Computed values

At the r²SCAN level, γ-orthorhombic B(010) (top layer B (out of 3 B), then 2 B (out of 3 B), 2 B, 2 B, 2 B, 2 B, 3 B, 3 B and 2 B) shows a filled surface states above valence top of 0.74 eV and a tensile surface stress averaged over directions of 0.5 N/m. According to r²SCAN, Gd2IrO6(120) (No. 19) (top layer a half-occupied layer of O, then a half-occupied layer of O, O, IrO, O, Gd2IrO7 and Gd) has a filled surface states above valence top of 0.51 eV and a tensile surface stress averaged over directions of 1.3 N/m. At the r²SCAN level, the (1-10) surface of BaBi6O4(PO4)4 (P-1) (ending in Bi over O) shows a filled surface states above valence top of 0.40 eV and a tensile surface stress averaged over directions of 0.2 N/m. At the r²SCAN level, the (001) facet of α-dicalcium silicate hydrate (Ca2H2O5Si) (top layer Ca, then O) shows a filled surface states above valence top of 0.46 eV, an empty surface states below conduction bottom of 0.66 eV and a tensile surface stress averaged over directions of 1.6 N/m. At the r²SCAN level, Cl3NdO12(11-20) (No. 176) (top layer O, then 2 O, a half-occupied layer of Cl2O2, 2 O, Cl, 2 O and Cl) (remark: 4f levels left out) shows a filled surface states above valence top of 0.44 eV, an empty surface states below conduction bottom of 0.26 eV and a tensile surface stress averaged over directions of 0.6 N/m. At the r2SCAN+U level, MnNiO8Se2(10-11) (No. 164) (top layer a half-occupied layer of Ni, then 2 O) shows a filled surface states above valence top of 0.87 eV and a tensile surface stress averaged over directions of -0.2 N/m. According to r²SCAN, B6O18ScSr6Y(10-11) (No. 148) (top layer a half-occupied layer of ScO2, then O) has a filled surface states above valence top of 1.11 eV, an empty surface states below conduction bottom of 0.65 eV and a tensile surface stress averaged over directions of -0.1 N/m. At the r2SCAN+U level, CrH6O6Rb3(01-12) (No. 167) (top layer a half-occupied layer of Rb, then H) shows a filled surface states above valence top of 0.15 eV and a tensile surface stress averaged over directions of 0.1 N/m. At the r²SCAN level, chalcopyrite MgP2Sn(101) (top layer a half-occupied layer of P, then Mg, P and Sn) shows a filled surface states above valence top of 0.16 eV, an empty surface states below conduction bottom of 0.43 eV and a tensile surface stress averaged over directions of 2.1 N/m. At the r2SCAN+U level, the (110) surface of AgFe(SO4)2 (C2/m) (ending in O over S and O) shows a filled surface states above valence top of 0.41 eV and a tensile surface stress averaged over directions of 0.3 N/m. According to r²SCAN, F4NO3RbTe(100) (No. 2) (top layer O, then O, a half-occupied layer of N2F4 and Rb) has a filled surface states above valence top of 0.21 eV and a tensile surface stress averaged over directions of 0.0 N/m. According to r²SCAN, the (100) surface of LaAgTiO4 (P4/nmm) (ending in LaAgTiO4 over LaAgTiO4) has a filled surface states above valence top of 0.14 eV and a tensile surface stress averaged over directions of -0.2 N/m.